Calculated properties

Na2TiTeO6 (space group R3, No. 146) was studied in DFT-r2SCAN, where its D_calc equals 4.26 g/cm3, its ΔE vs. competing phases equals -41 meV per atom and its crystal binding energy relative to isolated atoms equals 4.74 eV atom⁻¹.
Within r²SCAN+rVV10, LiSrBi2Br (space group P4/nmm, No. 129) is found to have an E_f of -0.67 eV atom⁻¹.